The (110) surface plane of PdNiGe₂ [Pmc2₁, #26] (sites: 1) was studied in RPA, on RPBE's structures, where its adsorption energy of H2O in the RPA equals -0.12 eV, its adsorption energy of NH3 in the RPA equals -0.62 eV and its adsorption energy of H2O less that of NH3 in the RPA equals 0.50 eV.